TaNb3N4 (space group Pmm2) / MACE-MPA-0+D3(BJ) (machine-learned potential) / lowest optical phonon at the zone centre (negative if imaginary): 98.00 cm⁻¹